DFT results

Ba3P4 (Fdd2), (010) surface, 4.6 Å film
functional: DFT-r2SCAN
calculated electronic band gap: 1.20 eV

rhombohedral ordered Cd₀.₅Zn₀.₅Sn₀.₅Ge₀.₅O₃ (R3, no. 146)
functional: DFT-HSE06
calculated electronic band gap: 3.23 eV